Ni7SnP2 in I4/mmm, (116) surface / RPBE (remark: on (116), C next to Ni, O to Ni and Sn) / dissociative adsorption barrier of gas-phase CO (RPBE): 1.97 eV / dissociation barrier of adsorbed CO (RPBE): 3.71 eV / transition-state energy ETS for dissociative adsorption of CO with the RPBE functional: 1.97 eV / E_ads(dissociated CO, adjacent fragments, RPBE): 0.87 eV
Hf2 N1 Zn1 in P63/mmc, (0001) surface plane / RPBE (remark: on the Hf side of (0001), with the saddle 1.33 eV below the gas) / dissociative adsorption barrier of gas-phase CO (RPBE): 0.00 eV